Simulation summary

hexagonal GaN (No. 186), N-site P at the (0001) ESF, q = 0 | HSE06 on r2SCAN geometries (remark: not checked against measurements) | segregation energy (on the site nearest the fault plane, negative if bound): -0.101 eV | segregation energy (on the lowest site near the fault, negative if bound): -0.110 eV
hexagonal AlN (No. 186), substitutional Tl solute on the Al site at the (0001) deformation fault (I2), q = 0 | DFT-r2SCAN (remark: not checked against measurements) | segregation energy (on the site nearest the fault plane, negative if bound): -0.320 eV | change in the fault energy per 1% of sites (estimated for a dilute random solution): -6.7 mJ/m²
InN (P63mc), Sb on In's site at the I1 stacking fault on (0001), charge 0 | DFT-r2SCAN (remark: not checked against measurements; the reference site may not be converged; the charge may not stay on the guest) | segregation energy (on the site nearest the fault plane, negative if bound): -0.067 eV | change in the fault energy per 1% of sites (estimated for a dilute random solution): -0.2 mJ/m²
cubic Si (No. 227), tellurium on a silicon site at a coherent twin boundary (CTB) on (111), q = 0 | HSE06 on r2SCAN geometries (VASP) (remark: not checked against measurements) | segregation energy (on the site nearest the fault plane, negative if bound): 0.011 eV | segregation energy (on the lowest site near the fault, negative if bound): -0.142 eV
cubic GaSb (No. 216), substitutional Ti on the Ga site at the (111) intrinsic stacking fault, q = +1 | DFT-r2SCAN (remark: not checked against measurements) | segregation energy (on the site nearest the fault plane, negative if bound, from the side of the polar fault on which the guest's energy is lower): -0.114 eV
substitutional Ag at a top-layer Ni site of the Ni-terminated δ-Ni₂Si(100) surface, cell edges b₀ < a₀ < c₀ | BEEF-vdW on rescaled rev-vdW-DF2 geometries (remark: the same calculation in rev-vdW-DF2 missed its lab check on pure metals) | segregation energy (from the like site 4.4 Å deep, negative if this site is favored): -1.45 eV
substitutional Sb at a site 2.2 Å below the Ti(0001) surface | rev-vdW-DF2 (remark: this method missed its lab check on pure metals; magnetic, but relaxed without spin; reference state: magnetic, but relaxed without spin) | segregation energy (from the like site 4.5 Å deep, negative if this site is favored): 0.46 eV
cubic Al (No. 225), substitutional Ir on the Al site at the (111) intrinsic stacking fault | PBEsol on rescaled r2SCAN geometries (VASP) (remark: not checked against measurements; a relaxation didn't converge; the reference site may not be converged) | segregation energy (on the site nearest the fault plane, negative if bound): 0.097 eV | segregation energy (on the lowest site near the fault, negative if bound): -0.084 eV